Computed values

Within PBEsol, the band of the antisymmetric Hf-O stretch of O bonded to three Hf (mixed with the skeletal bend at Hf bonded to seven O; one mode per cell) at the reacting site after the step O-H* + HfI4 → O-HfI3* + HI on hydroxylated m-HfO2(-111) with 2.3 terminal and 2.3 bridging OH groups per nm² (supercell cross-section 1.3 nm²) (remark: the product may have lower forms) is found to have an average bond length for the stretching mode of 1.991 Å.
The band of the antisymmetric N-H stretch of weakly hydrogen-bonded NH2 bonded to Si (3 modes per cell) at the reacting site after the step N-H* + SiMe3(NMe2) → N-SiMe2(NMe2)* + CH4 on β-Si3N4(0001) with 6.0 NH2/nm² and 6.0 NH/nm² (supercell cross-section 1.5 nm²) was studied in r2SCAN+rVV10 (remark: the product may have lower forms), where its average bond length for the stretching mode equals 1.011 Å, its interatomic force constant along the bond axis, from the Cartesian Hessian equals 42.0 eV/Å² and its hydrogen-bonded H···N separation equals 2.24 Å.
The band of the antisymmetric C-H stretch of CH3 bonded to N (4 modes per cell) at the reacting site after the step O-H* + O-Hf(NEtMe)3* → (O)2Hf(NEtMe)2* + HNEtMe (earlier: Hf(NEtMe)4 binds at O-H and loses NEtMe as HNEtMe) on amorphous SiO2 with 4.1 OH per nm² (1.5 nm² cell) was studied in rev-vdW-DF2 (remark: one small patch, and a learned potential made the glass; the product may have lower forms), where its average bond length for the stretching mode equals 1.107 Å.
The band of the symmetric Mo-O stretch of O bonded to Mo (one mode per cell) at the reacting site after the step C-H* + MoO2Cl2 → C-MoO2Cl* + HCl on diamond(111), with one H on each top C atom (0.9 nm² cell) was studied in PBEsol (remark: the product may have lower forms), where its average bond length for the stretching mode equals 1.687 Å.
Within PBEsol, the band of the antisymmetric Si-H stretch of SiH2 bonded to Ge and Si (one mode per cell) at the reacting site after the step Si2H6(g) → Si2H5* + H* (at neighbouring atoms of two dimers in one row (bare Si and bare Ge)) on adsorbate-free Si(001)-(2x1) (supercell cross-section 2.4 nm²) (remark: the product may have lower forms) is found to have an average bond length for the stretching mode of 1.499 Å.
The band of the N-H stretch of weakly hydrogen-bonded NH bonded to three Al (one mode per cell) at the reacting site before the step N-H* + Hf(NEtMe)4 → N-Hf(NEtMe)3* + HNEtMe on AlN(10-10) fully covered with Al–NH2 and N–H groups (one adsorbate per top-layer Al or N) (supercell cross-section 0.9 nm²) was studied in rev-vdW-DF2, where its average bond length for the stretching mode equals 1.040 Å.
Within PBEsol, the band of the symmetric C-H stretch of CH3 bonded to N (mixed with the C-H stretch of CH2 bonded to C and N; the higher in wavenumber of 2 such; one mode per cell) at the reacting site after the step Ge-H* + Hf(NEtMe)4 → Ge-Hf(NEtMe)3* + HNEtMe on 2×1-reconstructed (100) face of germanium with one hydrogen atom chemisorbed on every dimer atom (supercell cross-section 1.3 nm²) (remark: the product may have lower forms) is found to have an average bond length for the stretching mode of 1.110 Å.
The band of the O-C stretch of CH3 bonded to O (mixed with the skeletal bend at Ru bonded to O and 9 Ru; one mode per cell) at the reacting site before the step OMe* + H* → MeOH (earlier: MeOH dissociates at a bond to H) on bare Ru(0001) (1.0 nm² cell) was studied in rev-vdW-DF2, where its average bond length for the stretching mode equals 1.438 Å.
The band of the O-H stretch of hydrogen-bonded OH bonded to two Al (one mode per cell) at the reacting site before the step O-H* + MoF6 → O-MoF5* + HF on hydroxylated (0001) surface of α-Al2O3 at a bridging OH coverage of 15.3 nm⁻² (supercell cross-section 1.4 nm²) was studied in r2SCAN+rVV10, where its average bond length for the stretching mode equals 0.973 Å, its interatomic force constant along the bond axis, from the Cartesian Hessian equals 43.7 eV/Å² and its hydrogen-bonded H···O separation equals 2.08 Å.
The band of the symmetric Si-C stretch of CH3 bonded to Si (one mode per cell) at the reacting site after the step O-H* + SiMe3(NMe2) → O-SiMe3* + HNMe2 on bixbyite In2O3(111) hydroxylated to 3.4 bridging OH groups per nm² (supercell cross-section 1.8 nm²) was studied in r2SCAN+rVV10 (remark: the product may have lower forms), where its average bond length for the stretching mode equals 1.873 Å.
Within PBEsol, the band of the O-H stretch of OH bonded to three Zn (one mode per cell) at the reacting site after the step O-H* + SiMe3(NMe2) → O-SiMe3* + HNMe2 on hydroxylated wurtzite ZnO(0001) surface at a bridging OH coverage of 5.6 nm⁻² (supercell cross-section 1.1 nm²) (remark: the slab has an unscreened polarization field; the product may have lower forms) is found to have an average bond length for the stretching mode of 0.973 Å.
Within rev-vdW-DF2, the band of the O-H stretch of OH bonded to Ga (4 modes per cell) on hydroxylated (010) surface of β-Ga2O3 with terminal and bridging OH densities of 5.8 and 5.8 nm⁻² respectively (supercell cross-section 1.4 nm²) is found to have an average bond length for the stretching mode of 0.973 Å.
The band of the Si-H stretch of SiH bonded to three Ge (one mode per cell) at the reacting site after the step Si-H* + Hf(NMe2)4 → Si-Hf(NMe2)3* + HNMe2 on (2×1)-reconstructed Si0.5Ge0.5(100) surface with each dimer atom capped by a single H (supercell cross-section 1.2 nm²) was studied in PBEsol (remark: one random arrangement of the alloy; the product may have lower forms), where its average bond length for the stretching mode equals 1.511 Å.
The band of the antisymmetric Ga-N stretch of NH bonded to three Ga (mixed with the skeletal bend at NH bonded to three Ga; one mode per cell) at the reacting site before the step H* + H* → H2(g) (at two bonded surface atoms (Ga-H and N-H)) on otherwise clean GaN(10-10) (supercell cross-section 1.3 nm²) was studied in rev-vdW-DF2, where its average bond length for the stretching mode equals 1.978 Å.